When 4H-SiC(0001) with one H on each top Si atom, after adsorbing 6.1 HCl per nm² (0.98 nm² cell) is calculated with rev-vdW-DF2//r2SCAN+rVV10 (remark: a rebuilt layer, which a real surface needn't reach; on the hexagonally stacked one of this polytype's two terraces; r2SCAN+rVV10 missed its lab check on level shifts), the shift of the vacuum level from the unmodified surface, relative to the potential deep in the slab is 0.48 eV.